C₆Cl₄S₆Ru₂ (C2/m, no. 12), at 2 GPa | HSE06 | calculated energy gap 2.73 eV
monoclinic benzene (C₆H₆), at 3 GPa | rVV10 | calculated energy gap 3.75 eV
CuPtFe (Imm2, no. 44), spins parallel | PBEsol | calculated energy gap 0.00 eV
SrPbW2O8 (I-4) | GW (G0W0@r2SCAN) | calculated energy gap 5.73 eV